tin(IV) oxide (SnO$_2$) [Pnma, orthorhombic], constrained to the PbO$_2$ lattice by r2SCAN meta-GGA -> average nearest-neighbour interatomic distance 2.100 Å, mean distance d$_{avg}$ of the 7 nearest atoms from the Sn site 2.211 Å
zinc blende indium mononitride, uniaxial ε_[110] = +2%, ε$_⊥$ = 0 by r2SCAN meta-GGA -> average nearest-neighbour interatomic distance 2.177 Å, shortest N–neighbor distance in the first coordination shell 2.177 Å, distance from nitrogen to the furthest atom in its first coordination sphere 2.186 Å
Ir1 O4 Pd1 [Cmmm, orthorhombic], (001) in-plane biaxial strain of +2.25%, no out-of-plane cell relaxation by r2SCAN meta-GGA -> average nearest-neighbour interatomic distance 1.976 Å, shortest Pd–neighbor distance in the first coordination shell 2.036 Å, distance from palladium to the furthest atom in its first coordination sphere 2.067 Å
Mg2CdSnS4 [R3m], on the lattice of Mg2CdZnS4 by r2SCAN meta-GGA -> average nearest-neighbour interatomic distance 2.587 Å, mean distance d$_{avg}$ of the 6 nearest atoms from the Sn site 2.767 Å
Al1 C2 Mo2 V1 [P6$_3$/mmc, hexagonal], constrained to the TiMo$_2$AlC$_2$ lattice by r2SCAN meta-GGA -> average nearest-neighbour interatomic distance 2.230 Å, mean distance d$_{avg}$ of the 6 nearest atoms from the V site 2.112 Å
calcium wolframate (CaWO$_4$) [I4$_1$/a, tetragonal], sheared by +0.75% between the [001] and [110] axes by r2SCAN meta-GGA -> average nearest-neighbour interatomic distance 1.896 Å, shortest Ca–neighbor distance in the first coordination shell 2.429 Å, distance from calcium to the furthest atom in its first coordination sphere 2.476 Å
As2 Ga3 P1 [P3m1, trigonal], uniaxial ε_[0001] = +1.5%, ε$_⊥$ = 0 by r2SCAN meta-GGA -> average nearest-neighbour interatomic distance 2.417 Å, shortest As–neighbor distance in the first coordination shell 2.441 Å, distance from arsenic to the furthest atom in its first coordination sphere 2.480 Å
N1 Ti1 V1 [P4/mmm, tetragonal], constrained to the TiTaN lattice by r2SCAN meta-GGA -> average nearest-neighbour interatomic distance 2.117 Å, mean distance d$_{avg}$ of the 2 nearest atoms from the V site 2.202 Å
Cd1 Na2 Sn1 Te4 [I$\bar{4}$, tetragonal], constrained to the Na$_2$ZnSnTe$_4$ lattice by r2SCAN meta-GGA -> average nearest-neighbour interatomic distance 2.823 Å, mean distance d$_{avg}$ of the 4 nearest atoms from the Cd site 2.795 Å
ordered Sc$_{0.25}$Al$_{0.75}$N [Amm2, orthorhombic], (010) in-plane biaxial strain of +2%, no out-of-plane cell relaxation by r2SCAN meta-GGA -> average nearest-neighbour interatomic distance 1.936 Å, shortest Sc–neighbor distance in the first coordination shell 2.051 Å, distance from scandium to the furthest atom in its first coordination sphere 2.083 Å
Ir1 Ru1 Si2 Zr1 [I$\bar{4}$m2, tetragonal], constrained to the ZrRuCoSi$_2$ lattice by r2SCAN meta-GGA -> average nearest-neighbour interatomic distance 2.430 Å, mean distance d$_{avg}$ of the 4 nearest atoms from the Ir site 2.314 Å
Cs4Ca2Te3S [Cm], +3% shear strain between [001] and [010] by r2SCAN meta-GGA -> average nearest-neighbour interatomic distance 3.190 Å, shortest Te–neighbor distance in the first coordination shell 3.032 Å, distance from tellurium to the furthest atom in its first coordination sphere 3.082 Å
ordered PbSe$_{0.5}$S$_{0.25}$Te$_{0.25}$ [Cm, monoclinic], uniaxial ε_[001] = +2%, ε$_⊥$ = 0 by HSE06 hybrid DFT -> average nearest-neighbour interatomic distance 2.971 Å, shortest S–neighbor distance in the first coordination shell 2.838 Å, distance from sulfur to the furthest atom in its first coordination sphere 3.215 Å
hexagonal digallium trisulfide, (0001) in-plane biaxial strain of +2%, no out-of-plane cell relaxation by r2SCAN meta-GGA (remark: doubtful: two programs disagree under PBEsol) -> average nearest-neighbour interatomic distance 2.254 Å, shortest Ga–neighbor distance in the first coordination shell 2.210 Å
MgTl2SiSe4 [I-42m], on the lattice of MgTl2SiTe4 by HSE06 hybrid DFT -> average nearest-neighbour interatomic distance 2.662 Å, mean distance d$_{avg}$ of the 2 nearest atoms from the Se site 2.510 Å
Au1 F5 Sr1 [P$\bar{1}$, triclinic], constrained to the CaAuF$_5$ lattice by DFT (PBEsol) -> average nearest-neighbour interatomic distance 1.984 Å, mean distance d$_{avg}$ of the 6 nearest atoms from the Sr site 2.371 Å
In3GaP2As2 [Amm2], +3.38% shear strain between [100] and [010] by HSE06 hybrid DFT -> average nearest-neighbour interatomic distance 2.503 Å, shortest P–neighbor distance in the first coordination shell 2.467 Å, distance from phosphorus to the furthest atom in its first coordination sphere 2.588 Å
LuMo5 [P4/mmm], on the lattice of LaMo5 by DFT (PBEsol) -> average nearest-neighbour interatomic distance 2.775 Å, mean distance d$_{avg}$ of the 12 nearest atoms from the Lu site 3.124 Å
Ca1 Mg1 O2 [R$\bar{3}$m, rhombohedral], (0001) in-plane biaxial strain of -2.4%, no out-of-plane cell relaxation by r2SCAN meta-GGA -> average nearest-neighbour interatomic distance 2.184 Å, shortest O–neighbor distance in the first coordination shell 2.144 Å, distance from oxygen to the furthest atom in its first coordination sphere 2.302 Å
Al2 Cd2 O5 [Ima2, orthorhombic], constrained to the Ca$_2$Al$_2$O$_5$ lattice by r2SCAN meta-GGA -> average nearest-neighbour interatomic distance 1.914 Å, mean distance d$_{avg}$ of the 7 nearest atoms from the Cd site 2.417 Å
Mg2Ga [P4/nmm], on the lattice of Mg2Si by r2SCAN meta-GGA -> average nearest-neighbour interatomic distance 2.686 Å, mean distance d$_{avg}$ of the 9 nearest atoms from the Ga site 2.860 Å
ordered Rb$_{0.5}$K$_{0.5}$BrF [Cmcm, orthorhombic], (100) in-plane biaxial strain of +3%, no out-of-plane cell relaxation by r2SCAN meta-GGA -> average nearest-neighbour interatomic distance 2.557 Å, shortest F–neighbor distance in the first coordination shell 2.493 Å, distance from fluorine to the furthest atom in its first coordination sphere 2.888 Å
H4 Pt1 Rb2 [I4/mmm, tetragonal], constrained to the K$_2$PtH$_4$ lattice by HSE06 hybrid DFT -> average nearest-neighbour interatomic distance 1.989 Å, mean distance d$_{avg}$ of the 8 nearest atoms from the Rb site 2.849 Å
3C-aluminium nitride, sheared by +3.6% between the [001] and [110] axes by HSE06 hybrid DFT -> average nearest-neighbour interatomic distance 1.876 Å, shortest N–neighbor distance in the first coordination shell 1.876 Å, distance from nitrogen to the furthest atom in its first coordination sphere 1.906 Å